Calculated properties

Formula & Symmetry & System & Functional & Remark & Result \\
\hline
AlC$_{2}$Sc$_{6}$Sn & #225 & - & PET-OMAD-S (machine-learned potential) & - & transverse speed of sound in a polycrystal 4.596 km/s; elastic Debye temperature 575.5 K \\
AuI$_{2}$Tl & #12 & -0.5% uniaxial strain along [001] & LDA & - & calculated smallest direct gap 2.027 eV \\
Ag$_{3}$Bi$_{2}$O$_{6}$Tl & #12 & - & r2SCAN & - & calculated band gap 1.5 eV \\
Mg2Hg2S3Se & R3m & on the lattice of Mg2Cd2S3Se & PET-OMat-S (machine-learned potential) & - & lowest optical phonon at the zone centre (negative if imaginary) 20.88 cm⁻¹ \\
Ag$_{2}$Al$_{2}$SSe$_{3}$ & #5 & - & HSE06 & - & formation energy -0.8 eV/atom \\
silver aluminum sulfide & #84 & on the lattice of AgAlSe2 & r2SCAN & without LO-TO splitting & highest zone-center phonon 496 cm-1 \\
AuBr$_{6}$Cu & #148 & - & rev-vdW-DF2 & - & formation energy -0.4 eV/atom \\
InN$_{2}$Sc & #166 & -0.75% biaxial strain in the (0001) plane & WC & - & calculated smallest direct gap 1.415 eV \\
Ti2VRh9 & P-3m1 & - & MS-PBEl & - & formation energy -0.6 eV/atom \\
Ca$_{2}$O$_{10}$SiSnTi$_{2}$ & #5 & - & HSE06 & - & calculated band gap 4.4 eV \\
S$_{2}$Sb$_{2}$Se & #166 & at 1 GPa & rev-vdW-DF2 & - & lowest optical phonon at the zone centre (negative if imaginary) 58.79 cm⁻¹ \\
Ge$_{2}$LaMg & #123 & - & optPBE-vdW & - & elastic constant C13 39.80 GPa; elastic constant C33 116.3 GPa; elastic constant C44 34.64 GPa; Poisson's ratio (Hill average) 0.259; longitudinal speed of sound in a polycrystal 4.288 km/s; transverse speed of sound in a polycrystal 2.445 km/s \\
ILaNa$_{2}$O$_{6}$ & #148 & - & MACE-MPA-0 (machine-learned potential) & - & bulk modulus 76 GPa \\
F$_{2}$Mn$_{2}$OSe$_{2}$Sr$_{2}$ & #139 & - & PBEsol & - & calculated smallest direct gap 0.312 eV \\
HfO$_{8}$TiZr$_{2}$ & #121 & +1% biaxial strain in the (001) plane & r2SCAN & - & lowest optical phonon at the zone centre (negative if imaginary) 99.08 cm⁻¹ \\
Bi$_{2}$OSe$_{2}$ & #12 & on the lattice of Bi2OS2 & r²SCAN+D3(BJ) & - & mean distance to the nearest neighbour 2.469 Å; mean distance from the Se site to its first shell of neighbours 2.781 Å \\
MoNiPt$_{2}$ & #123 & - & r2SCAN & - & formation energy -0.2 eV/atom \\
γ′-tetracobalt nitride & - & +2% uniaxial strain along [111] & WC & - & calculated band gap 0.0 eV \\
ZnAl2SnO6 & P-3m1 & +2.4% biaxial strain in the (0001) plane, other dimensions held & vdW-DF2 & - & energy relative to the unstrained cell 14.08 meV/atom; mean in-plane stress, positive in tension 7.597 GPa \\
MoNb$_{2}$TaW$_{4}$ & #12 & - & r2SCAN & - & density 15.07 g/cm³; mean distance to the nearest neighbour 2.763 Å; lattice constant a 5.546 Å; lattice constant b 9.107 Å; lattice constant c 5.536 Å; β of the conventional cell 109.3 ° \\
Br$_{2}$Cl$_{4}$Fr$_{2}$LiSc & #139 & - & AM05 & doubtful & electron effective mass 2.78 m_e \\
Y3LuO6 & P3m1 & - & vdW-DF2 & doubtful: it includes the strain energy of another functional's geometry & formation energy -3.9 eV/atom \\
GaSe$_{3}$Sn & #162 & +1.5% biaxial strain in the (0001) plane & r²SCAN+D3(BJ) & without LO-TO splitting & highest zone-center phonon 231 cm-1 \\
BaBi$_{2}$O$_{6}$ & #162 & - & r2SCAN & - & highest zone-centre vibration of the computed cell 571.3 cm⁻¹ \\
dimolybdenum carbide & #164 & - & PBEsol & - & density of states within about 0.2 eV of the Fermi level 0.472 states/eV per atom; mean Fermi velocity 6.392 10⁵ m/s; Drude plasma energy (mean over directions) 6.574 eV; Drude plasma energy (in the basal plane) 6.040 eV; Drude plasma energy (along c) 7.529 eV; resistivity times mean free path, ρλ (mean over directions) 7.736 10⁻¹⁶ Ω m² \\
HfN$_{4}$RuZr$_{2}$ & #187 & - & LDA & - & calculated band gap 0.0 eV \\
V2CSn MAX phase & P63/mmc & - & HISS & - & lowest optical phonon at the zone centre (negative if imaginary) 80.05 cm⁻¹ \\
Ca$_{2}$Cs$_{4}$STe$_{3}$ & #8 & +3% shear strain between [001] and [010] & PET-OMat-S (machine-learned potential) & - & energy relative to the unstrained cell 0.290 meV/atom; shear stress 0.096 GPa \\
CaAg2GaGe & I4mm & on the lattice of SrAg2GaGe & MS0 & - & density of states within about 0.2 eV of the Fermi level 0.400 states/eV per atom \\
CdO$_{4}$Zn$_{3}$ & #115 & - & BLYP & - & volume 14 Å³/atom \\
CaO$_{8}$SrW$_{2}$ & #82 & - & PBEsol & - & mean electronic relative permittivity 3.769; long-wavelength refractive index (mean over directions) 1.941; birefringence (extraordinary less ordinary index) 0.018 \\
silver zinc phosphate & #82 & - & HSE06 & - & calculated smallest direct gap 4.422 eV \\